Formula & Case & Functional & Remark & Formation energy of the added H (relative to H2 at 0 K, uncorrected) [eV] & Bader electron transfer ΔN (defect → bottom-electrode atoms) & Electrons transferred from defect to top-electrode atoms (Bader) & Bader charge of the added H [e] \\
\hline
a shorted capacitor of polar (Pca21) Hf0.5Zr0.5O2 (111) between Ru(0001) electrodes & 6 cation planes thick, ordered alloy, hcp Ru strained to fit the film, abrupt single-domain model, polarization counted from cubic fluorite, polarized from bottom to top, with one added H atom just under cation plane 3 from the bottom (by its place in the cubic fluorite), one per 45 Å², neutral cell & r2SCAN+rVV10 & not checked against measurements & 0.92 & 0.19 & 0.13 & 0.59 \\